With r2SCAN+rVV10, we obtain for HfS2, P-3m1 phase, with 4.17% of Hf replaced by Re (6.2 × 10^20 cm^-3) (layered bulk, q = 0 dopants in a periodic supercell, cell fixed at the host r2SCAN+rVV10 lattice, dopant site -3m) (remark: not checked against measurements) an average bond length around Re of 2.463 Å, a Re off-centering distance of 0.00 Å, a magnetic moment per impurity atom of 3 Bohr magnetons and a mean nearest-neighbour distance at the substitution site in the pristine host of 2.539 Å.